DFT results

DFT-LDA gives Na4Cl3F in Pm-3m (remark: doubtful: it includes the strain energy of another functional's geometry) a mixing energy relative to NaCl and NaF in the Fm-3m structure of 92.22 meV atom⁻¹.